The (110) surface plane of barium thorium telluride (BaThTe4) (C2/m) (5.7 Å thin film) was studied in r2SCAN+D4 (remark: doubtful: it includes the strain energy of another functional's geometry), where its surface energy equals 0.5 J/m².
Within PBEsol, the (10-10) surface of Au2CuSn3 (P-3m1) (3.7 Å film) is found to have a surface energy of 0.7 J/m².
Within PBE, the (010) surface plane of iridium platinum oxide (IrPtO4) (Cmmm) (6.5 Å thin film) is found to have a surface energy of 1.2 J/m².
Within EAM (force field), the (001) surface plane of PtPd2 intermetallic (I4/mmm) (5.9 Å thin film) is found to have a surface energy of 1.4 J/m².
The (110) surface plane of hafnon (hafnium(IV) silicate) (7.0 Å thin film) was studied in MACE-MPA-0+D3(BJ) (machine-learned potential), where its surface energy equals 1.6 J/m².
Al2PSb(11-20) surface (R3m) (4.1 Å thin film) was studied in LAK (remark: doubtful: it includes the strain energy of another functional's geometry), where its surface energy equals 0.5 J/m².
The (11-20) surface plane of strontium zinc aluminum silicide (SrZnAlSi2) (P3m1) (6.2 Å thin film) was studied in PBE, where its surface energy equals 0.7 J/m².
The (10-11) surface plane of PtCu4 intermetallic (R-3m) (6.7 Å thin film) was studied in MEAM (force field), where its surface energy equals 1.4 J/m².
The (100) surface plane of RuCuAl4 intermetallic (I422) (6.0 Å thin film) was studied in PBE, where its surface energy equals 1.6 J/m².
Within PBE, the (101) surface plane of CuO (copper monoxide) (P42/mmc) (10.2 Å thin film) is found to have a surface energy of 0.6 J/m².
Within PBEsol, GeBi2Se2Te2(10-11) surface (R-3m) (3.6 Å thin film) is found to have a surface energy of 0.4 J/m².
The (100) surface plane of HfGeO4 (hafnium germanate) (Cmmm) (12.9 Å thin film) was studied in LDA, where its surface energy equals 1.2 J/m².
B11 CuTi(001) surface (17.8 Å thin film) was studied in SevenNet-0 (machine-learned potential), where its surface energy equals 2.2 J/m².
The (001) surface plane of RhCo2 intermetallic (Immm) (7.7 Å thin film) was studied in PBEsol, where its surface energy equals 2.6 J/m².
The (10-10) surface of PdTe2 (P-3m1) (14.2 Å film) was studied in PET-MAD-S 1.6 (machine-learned potential), where its surface energy equals 0.3 J/m².
The (100) surface of PdAu3 (C2/m) (4.7 Å film) was studied in PBE, where its surface energy equals 0.9 J/m².